Within N12-SX, a 2D form of monoclinic SnHfSe<sub>3</sub> (tin hafnium selenide) in P2<sub>1</sub>/m (thickness of 2 layers) is found to have a theoretical smallest direct gap of 0.765 eV.
A (11-20)-cut slab of W<sub>2</sub>Al intermetallic (t<sub>film</sub> ≈ 13 Å, surface ∥ parent {110}_cubic, outermost Al → Cu) was studied in SG4, where its work function equals 4.76 eV.
Within MS2, monoclinic CuAlSSe in Cc is found to have a hole mass (harmonic mean over directions) of 0.674 m_e.
Sc2S2Se in Immm was studied in HSE06, where its theoretical smallest direct gap equals 2.595 eV.